[HISS] Ag2HgGeSe2Te2 (Fmm2, #42): theoretical band gap = 0.5 eV